DFT (PBE) gives a 2D form of SbNbC₂ (uniaxially strained in-plane by -1.2%, normal to a shortest lattice vector) (remark: doubtful) an E_vac − E_VBM of 5.89 eV.

PET-OMat-S (machine-learned potential) gives layered LiNiO₂ (R-3m, rhombohedral) (-1.5% biaxial strain parallel to (0001)) a strain energy of 3.645 meV/atom and a mean biaxial stress (tension positive) of -4.567 GPa.

DFT (PBE) predicts that C₁₁Si (Cm, monoclinic) has an avg. NN distance at the C site (4 neighbors) of 1.606 Å.

DFT (PBEsol) gives Ga3AlN4 (P3m1) (-1.6% uniaxial strain along [0001]) a ⟨ε_⊥⟩ of 0.332 %.

PBE+D3(BJ) predicts that MgSnO₂ (P4mm, tetragonal) (under an applied pressure of 2 GPa) has a volume per atom of 15.9 Å^3/atom.

MACE-MPA-0 (machine-learned potential) gives CuGe₃Te₄ (Cmmm, orthorhombic) a softest optical mode frequency at q = 0 (negative if unstable) of -47.64 1/cm.

PET-OMAD-S+D3(BJ) (machine-learned potential) predicts that Ga₃P₂Sb (P3m1, trigonal) has a B_0 of 71 GPa.

PBE+U predicts that Rb2TlVF6 (P-1) has a largest atomic spin magnetic moment of 1.890 Bohr magnetons.